{"formula": "rock-salt HfO", "case": "with the lattice vectors of HfC", "xc": "DFT-LDA", "computed bandgap [eV]": 0.0}
{"formula": "CoCuAl", "sg": "F-43m", "case": "+1% biaxial strain in the (111) plane", "xc": "DFT (PBE)", "computed bandgap [eV]": 0.0}
{"formula": "ordered Sn0.25Ge0.25Si0.5O2", "sg": "Pm, #6", "case": "+0.8% [001] uniaxial strain", "xc": "PBE0@PBE", "computed bandgap [eV]": 5.0}
{"formula": "ordered InSe0.5S0.5", "sg": "P2_1/m, #11", "xc": "HSE06@PBE", "computed bandgap [eV]": 1.2}